tetragonal (P42/nmc) Hf0.5Zr0.5O2 with Ni on 9.38% of the cation sites and compensating vacancies on 4.69% of the O sites, stress-free, one quasi-random Zr15Hf14Ni3O61 cell; r²SCAN+rVV10 (remark: the tetragonal cell is distorted, and is tetragonal only on average); mean Born dynamical charge of Ni 2.17 e; mean Born dynamical charge of Hf 5.18 e; mean Born dynamical charge of Zr 5.28 e; mean Born dynamical charge of O -2.60 e
polar orthorhombic (Pca21) HfO₂ with Ni on 9.38% of the cation sites and compensating vacancies on 4.69% of the O sites, stress-free, one quasi-random Hf29Ni3O61 cell; r²SCAN+rVV10; mean Born dynamical charge of Ni 2.14 e; mean Born dynamical charge of Hf 5.15 e; mean Born dynamical charge of O -2.55 e